DFT results

## Zr3Ta3Si2Ge (P-62m)
PET-OMAD-S (machine-learned potential) results
elastic Debye temperature: 345.8 K

## RhPt3 (Fmmm)
DFT-r2SCAN results
elastic Debye temperature: 282.6 K

## Cd2SnPbPAs3 (P1, #1)
DFT-r2SCAN results
elastic Debye temperature: 221.7 K

## Nb2WGe6 (C222, #21)
DFT-r2SCAN results
elastic Debye temperature: 471.5 K

## PtNiCu2 (P4mm, #99)
DFT-r2SCAN results
remark: doubtful
elastic Debye temperature: 325.8 K

## In2Al3P4As (Imm2, #44)
PET-OMAD-S (machine-learned potential) results
elastic Debye temperature: 358.1 K

## La2Pd2Zn (C2/m)
DFT-PBEsol results
elastic Debye temperature: 199.8 K

## TaPd2Au (Fmmm, #69)
DFT-PBEsol results
elastic Debye temperature: 310.5 K

## CdPbAsSb (Cm, #8)
DFT-PBEsol results
elastic Debye temperature: 146.8 K

## In5As2Sb3 (Imm2)
DFT-PBEsol results
elastic Debye temperature: 208.9 K

## CuCoS2 (P21/m, #11)
SevenNet-0 (machine-learned potential) results
elastic Debye temperature: 278.1 K

## Nb3AgHg (Fmm2)
PET-MAD-S 1.6 (machine-learned potential) results
elastic Debye temperature: 245.1 K

## Rb2GeBr2I2 (I4/mmm, #139)
DFT-PBEsol results
elastic Debye temperature: 128.9 K

## Cs5Na3Te8 (Cm, #8)
PET-OMat-S+D3(BJ) (machine-learned potential) results
elastic Debye temperature: 103.9 K

## Co2IrNi3GeSi5 (Pmm2, #25)
MACE-MPA-0 (machine-learned potential) results
elastic Debye temperature: 372.3 K

## TlIn3ZrTe4 (P-1)
MACE-MPA-0 (machine-learned potential) results
elastic Debye temperature: 119.5 K

## LaTl2BiSe4 (P2/m, #10)
PET-OMat-S (machine-learned potential) results
elastic Debye temperature: 165.8 K

## Li4SrAs2 (R-3m, #166)
DFT-PBEsol results
elastic Debye temperature: 391.8 K

## TaWMo4 (Cmmm, #65)
DFT-PBEsol results
elastic Debye temperature: 409.5 K

## MgAs2O6 (P-31m, #162)
DFT-PBEsol results
elastic Debye temperature: 625.2 K

## Ga2Al3N5 (Imm2, #44)
DFT-r2SCAN results
elastic Debye temperature: 787.7 K

## Nb2Te3 (P21/m, #11)
DFT-PBEsol results
elastic Debye temperature: 270.2 K

## AgCuGa2Se4 (Amm2, #38)
PET-MAD-S 1.6 (machine-learned potential) results
elastic Debye temperature: 230.2 K

## Cu2GeTe3 (Cm)
DFT-PBEsol results
elastic Debye temperature: 219.5 K

## TaNiCu (P-6m2, #187)
DFT-PBEsol results
elastic Debye temperature: 352.8 K

## Zr3NbBi (C2/m, #12)
DFT-PBEsol results
elastic Debye temperature: 266.6 K

## NiPdGe (P-62m, #189)
MACE-MPA-0 (machine-learned potential) results
elastic Debye temperature: 242.8 K

## Cd2Zn2Se3Te (R3m, #160)
DFT-PBEsol results
elastic Debye temperature: 208.9 K

## Co2AlSi (P4/mmm, #123)
DFT-PBEsol results
elastic Debye temperature: 603.1 K

## BeZn3SeS3 (R3m)
DFT-HSE06 results
elastic Debye temperature: 381.0 K

## InAl2P2As (Cm, #8)
PET-OMat-S (machine-learned potential) results
elastic Debye temperature: 378.6 K

## Zr8C3N2 (C2/m, #12)
DFT-PBEsol results
elastic Debye temperature: 519.1 K